Calculated properties

Within r2SCAN with a full core hole, an O atom (neighbours Ga at 1.82 Å (which has 4 O), In at 2.11 Å (5 O), In at 2.11 Å (5 O)) in underdense amorphous InGaZnO4 of density 4.75 g/cm³ (sample 5, generated by quenching, no defect introduced, smeared by 1 eV, energy axis anchored to the peak position measured for ZnO) (remark: not checked against measurements; a learned potential made the glass) is found to have an O K-edge absorption cross section at the 1st of 4 peaks of 0.99 Mb, a σ_peak (O K-edge, 2nd of 4 peaks) of 0.78 Mb, an O K-edge XANES peak cross-section (peak 3 of 4) of 0.75 Mb and a peak absorption cross section σ_peak at the oxygen K edge (4th peak out of 4) of 0.39 Mb.